{"formula": "aqueous-phase In–O bond scission in the In2O3 cluster model In(OH)2(H2O)-OIn(OH)2(H2O) by CH3COOH", "case": "3 further explicit waters, etchant at 1 mol/L, a path on which the metal first binds the new group", "xc": "ωB97M-V/SMD//B3LYP-D4", "remark": "this method missed its lab check; the change with temperature is unreliable; the metal has fewer neighbors than in many solids, so may react far more easily than its film; the metal may hold too few waters; ωB97M-V's barriers on metals are below measured ones; forms with a further bridge, which can be much lower, were left out", "activation free energy at 80 °C (largest rise from the reactants or any earlier minimum) [kJ mol⁻¹]": 39.0, "log10 of the pseudo-first-order Eyring rate constant per bond in s⁻¹ at 80 °C and 1 mol/L etchant": 7.1}
{"formula": "Si(100)-(2×1):OH,H (1 OH + 1 H per dimer, all OH on one side of the row)", "case": "reaction O-H* + O-GaMe2* → (O)2GaMe* + CH4 (later ligand exchange; following O-H* + GaMe3 → O-GaMe2* + CH4; the grafted Ga is bonded to one O and one OH of the surface), 1.18 nm² cell", "xc": "HSE06-D3(BJ)//r2SCAN+rVV10", "remark": "its k-points omit Γ, so the gap may be too wide", "lowest unoccupied energy level of the product slab with respect to vacuum, without any gaseous by-product [eV]": -2.93}
{"formula": "Si dangling bond backed by two O and one Si near the SiO2/Si(111) interface", "case": "1.4 Å into the amorphous SiO2 from interface 1, total charge 0, reaction: Si• + HF → Si-F + H", "xc": "r2SCAN+rVV10", "remark": "one path at one site in one model; the released atom ends up bonded, not free; not checked against measurements", "forward barrier height [eV]": 0.11}
{"formula": "Ge(110), with one H on each top Ge atom, after adsorbing 8.8 H per nm²", "case": "reaction 1/2 H2(g) → H(surface), 1.36 nm² cell", "xc": "rev-vdW-DF2//r2SCAN+rVV10", "remark": "r2SCAN+rVV10 missed its lab check on metals; a rebuilt layer, which a real surface needn't reach", "average ΔE of reaction over the coverage range from zero to the present coverage [eV]": 0.22}
{"formula": "(10-14) facet of CoCl2", "case": "ligand transfer Cl* + Al(CH3)3 → CH3* + AlCl(CH3)2, which hands CH3 to a top Co atom (originally bonded to 5 Cl), 1.49 nm² cell", "xc": "rev-vdW-DF2//r2SCAN+rVV10", "remark": "not checked against measurements; its electronic state is in doubt", "ΔE_rxn (separated reactants → adsorbed products, before desorption) [eV]": -1.25, "E_des(product) [eV]": 1.63}
{"formula": "GaN(0001) with OH on 75% and H2O on 25% of the top-layer Ga atoms", "case": "reaction O-H* + AlMe3 → O-AlMe2* + CH4 (first ligand exchange), 1.05 nm² cell", "xc": "ωB97M-V//r2SCAN+rVV10", "remark": "not checked against measurements; other bonds change too; the polar slab has an unscreened field", "adsorption energy before reaction, E(adsorbed) − E(separated) [eV]": -1.29}
{"formula": "the reactant complex of the gas-phase protolysis Ti(NH2)2I2 + NH3 → Ti(NH2)3I + HI", "case": "singlet", "xc": "ωB97X-D3(BJ)", "hydrogen–iodine distance for the bond that the reaction forms [Å]": 3.19, "H–I Mayer BO (bond made in the reaction)": 0.00}
{"formula": "2H-AlN", "case": "tungsten dopant on an aluminum site, charge 0, spin 3/2, about Cs symmetry, nucleus: Al with 4 N at 1.88 to 1.89 Å, 3.23 Å from the atom with the most spin", "xc": "DD-PBE0 on HSE06 geometries", "remark": "the ground state is unsure; the isotropic part lacks core polarization", "²⁷Al isotropic hyperfine coupling constant [MHz]": 14.5, "b(²⁷Al) = (A∥ − A_iso)/2 [MHz]": 1.10}
{"formula": "bixbyite In2O3", "sg": "Ia-3", "case": "selenium dopant on an oxygen site, net spin 0 μB at charge +4 and 1 μB at charge +3", "xc": "HISS", "remark": "it has rearranged away from the named sites; one charge is never the lowest (negative U); the host also self-traps holes; from an extrapolated curve; such barriers missed their lab check, and real ones can be far lower", "Marcus-theory energy barrier to hole capture, initial charge +3 [eV]": 0.02}
{"formula": "third intermediate in the aqueous cleavage of the Si-O bond of SiF3-OAl(OH)2(H2O) (a cluster model of a silicate of Al) by OH⁻", "case": "3 further explicit waters, etchant at 1 mol/L, associative path; at this point: adduct", "xc": "ωB97M-V/SMD//B3LYP-D4", "Wiberg bond index (WBI) for the Si-O bond to the departing group": 0.58, "IAO atomic charge at the Si centre [e]": 2.02, "partial charge on the leaving oxygen from intrinsic atomic orbital analysis [e]": -0.88}
{"formula": "Si0.5Ge0.5(100)-(2×1) with the dangling bond of every dimer atom saturated by one H", "case": "C atom (in C12H15Ru; bonded to H, 2 C and Ru; one of 7 alike) of reacted (benzene)(1,3-cyclohexadiene)ruthenium (turned into C12H15Ru (with H from the slab, on Si)), coverage 0.82 per nm²", "xc": "r2SCAN ΔSCF on r2SCAN+rVV10 geometries", "remark": "not checked against measurements; one random arrangement of the alloy; other products may be lower", "core-level C 1s binding-energy shift (relative to C bonded to H, 2 C and Ru in gaseous Ru(C6H6)(chd), a weighted mean over 10 such atoms) [eV]": -0.45, "initial-state part of the C 1s shift (relative to C bonded to H, 2 C and Ru in gaseous Ru(C6H6)(chd), a weighted mean over 10 such atoms) [eV]": 1.12, "final-state (screening) part of the C 1s shift (relative to C bonded to H, 2 C and Ru in gaseous Ru(C6H6)(chd), a weighted mean over 10 such atoms) [eV]": -1.57}
{"formula": "α-cristobalite SiO2(101) surface with 4.9 single silanol groups per nm²", "case": "band of the Si-O stretch of OH bonded to Si (mixed with the rock of CH3 bonded to C; motion of the slab's own bonds; the higher in wavenumber of 2 such; 2 modes per cell) at the reacting site after the step O-SiMe3* + ZnEt2 → O-ZnEt* + SiMe3Et (earlier: SiMe3(NMe2) binds at O-H and loses NMe2 as HNMe2), 1.6 nm² cell", "xc": "DFT-PBEsol", "remark": "not checked against measurements; the product may have lower forms; rough, from few k-points", "IR intensity per cell summed over both in-plane directions [km/mol]": 66}
{"formula": "4H-SiC", "sg": "P63mc", "case": "interstitial Co, 4H polytype, charge +1, 2 unpaired electrons, no free-carrier scattering, 1e20 defects/cm³, averaged over directions", "xc": "PBEsol (partly with r2SCAN force constants) + T-matrix and Boltzmann transport", "remark": "the same calculation in r2SCAN missed its lab check on dopants that give free carriers; the defect's scattering is probably a little low; leaves out scattering by the defect's spin or reorientation", "200 K lattice thermal conductivity [W m-1 K-1]": 296, "400 K lattice thermal conductivity [W m-1 K-1]": 132, "600 K lattice thermal conductivity [W m-1 K-1]": 89.9}
{"formula": "bare Cu(111)", "case": "I atom (bonded to 3 Cu of the surface; one of 3 alike) of reacted InI3 (split into In (on Cu) and 3 × I (on Cu)), coverage 1.14 per nm²", "xc": "r2SCAN on r2SCAN+rVV10 geometries", "remark": "other products may be lower", "ground-state q_Bader(I) [e]": -0.35, "Bader charge on core-ionised I, counting the hole's positive charge [e]": 0.03, "Bader electrons gained by the adsorbate upon core-hole creation (overestimates the charge transfer)": 0.74, "range of initial-state I 3d5/2 core-level shifts among like atoms (max − min) [eV]": 0.05}
{"formula": "elementary step SiH3CH3* → CH3* + SiH3* on the Si-terminated C54-TiSi2(111) slab bearing 10.3 Cl per nm²", "case": "1.36 nm² cell", "xc": "rev-vdW-DF2", "remark": "this method missed its lab check on clean surfaces' barriers; the layer has a lower arrangement that the search missed; the barrier may be too high, as the path starts above the reactants' lowest state; the surface itself rearranges; counts from the reactant's rearranged layer; the top may be too high, as its layer is in a higher form than the reactant's; may include a further rebuilding of the surface", "ETS relative to the gas-phase reactant [eV]": 2.47}
{"formula": "hydroxyl-covered monoclinic ZrO2(-111) with a bridging OH density of 4.5 × 10¹⁴ cm⁻²", "case": "surface O atom (bonded to H and Zr, and to Ga of the adsorbate; accepting an H bond from O; 0.4 Å above the adsorbate-free surface's top heavy atom) beside intact adsorbed GaMe3, coverage 0.75 per nm²", "xc": "r2SCAN ΔSCF on r2SCAN+rVV10 geometries", "remark": "its lab check passed, but had no case like this; a bond of the surface opens", "O 1s core ionization energy (relative to the vacuum level of the surface with no adsorbate, calibrated using one experimental peak) [eV]": 536.14, "O 1s binding energy shift relative to the substrate peak [eV]": 1.48, "initial-state contribution to the O 1s core-level shift relative to the substrate peak [eV]": 0.44, "final-state (screening) contribution to the O 1s binding energy shift from the substrate line [eV]": 1.04}